First-principles data

Crystal & Space group & measured & Functional & Remark & Formation energy per atom [eV atom⁻¹] \\
\hline
hexagonal Ti$_{2}$AuNiAl$_{2}$ intermetallic & P-6m2 & - & LAK & doubtful: it includes the strain energy of another functional's geometry & -0.4 \\
tetragonal Pt$_{3}$AuZn$_{4}$ intermetallic & P4/mmm & - & GGA-PBEsol & - & -0.5 \\
orthorhombic Ga$_{2}$SSe$_{2}$ & Imm2 & - & r²SCAN & - & -0.7 \\
hexagonal LaPt$_{2}$Zn$_{3}$ intermetallic & P6/mmm & - & MS-PBEl & - & -0.7 \\
cubic palladium platinum silicide (Pd$_{3}$PtSi$_{8}$) & Pm-3m & - & r²SCAN & - & -0.2 \\
tetragonal Rb$_{2}$Ca$_{2}$PAs & P4mm & - & GGA-PBEsol & - & -0.8 \\
triclinic HfSnPtSe$_{5}$S & P1 & - & r²SCAN & doubtful: it includes the strain energy of another functional's geometry & -0.8 \\
Pb2GeSi7 & R3m & - & PET-OMAD-S (machine-learned potential) & - & 0.3 \\
tetragonal Ag$_{4}$SSe & P4mm & - & r2SCAN+D3(BJ) & - & -0.1 \\
cubic HfTaNbIr intermetallic & F-43m & - & PET-OMAD-S (machine-learned potential) & - & -0.4 \\
tetragonal niobium nickel germanide (NbNiGe) & P4/nmm & - & r²SCAN & - & -0.5 \\
monoclinic Zn$_{2}$Ge$_{2}$PAs$_{3}$ & C2 & - & r2SCAN+D3(BJ) & - & -0.2 \\
cubic rubidium lithium mercury telluride (RbLiHgTe) & F-43m & - & HSE & - & -0.6 \\
monoclinic Be$_{2}$Hg$_{4}$Te$_{5}$Se & Cm & - & MACE-MPA-0+D3(BJ) (machine-learned potential) & - & -0.2 \\
hexagonal scandium silver aluminum germanide (Sc$_{3}$AgAl$_{3}$Ge$_{2}$) & P-62m & - & AM05 & - & -0.6 \\
tetragonal ZrSiO$_{4}$ & P4/nbm & ZrSiO4 (zircon, I41/amd): formation enthalpy = -2033.4 kJ/mol & r²SCAN & - & -3.3 \\
tetragonal copper mercury aluminum selenide (CuHg$_{2}$AlSe$_{4}$) & I-4 & - & SevenNet-l3i5 (machine-learned potential) & - & -0.4 \\
tetragonal palladium gold germanide (Pd$_{4}$Au$_{4}$Ge) & I4/mmm & - & GGA-PBEsol & - & -0.1 \\
monoclinic Lu$_{4}$Te$_{3}$S$_{3}$ & Pm & - & PBEsol+D3(BJ) & doubtful: it includes the strain energy of another functional's geometry & -1.6 \\
monoclinic PbZn$_{3}$Hg$_{2}$S$_{5}$Se & Cm & - & r2SCAN+rVV10 & - & -0.6 \\
cubic Mg$_{3}$PBr$_{3}$ & Pm-3m & - & r²SCAN & - & -1.4 \\
orthorhombic AlTaW$_{4}$ intermetallic & Cmmm & - & PET-OMAD-S (machine-learned potential) & - & 0.0 \\
tetragonal NbRuCu intermetallic & I4mm & - & PET-MAD-S 1.6 (machine-learned potential) & - & -0.1 \\
orthorhombic LiHTe & Ama2 & - & LDA & - & -0.4 \\
tetragonal CaCuGaAl$_{2}$ intermetallic & I4mm & - & WC & - & -0.4 \\
tetragonal CoAuSn$_{4}$ intermetallic & P4/mmm & - & HSE & doubtful: it includes the strain energy of another functional's geometry & 0.1 \\
trigonal GaBAsSb & P3m1 & - & MS-PBEl & doubtful: the cell isn't fully relaxed & 0.2 \\
tetragonal scandium copper silicide (ScCu$_{2}$Si$_{2}$) & I4/mmm & - & LDA & - & -0.6 \\
Li2Ba2ZrSeS4 & C2/m & - & r²SCAN & - & -2.0 \\
rhombohedral ScAu$_{2}$Ga$_{4}$ intermetallic & R-3m & - & LDA & doubtful: it includes the strain energy of another functional's geometry & -0.4 \\
Ba3Sr5Sn16 & Pm & - & GGA-PBEsol & - & -0.6 \\
trigonal barium rhodium oxide (BaRh$_{2}$O$_{6}$) & P-31m & - & MACE-MPA-0 (machine-learned potential) & - & -1.3 \\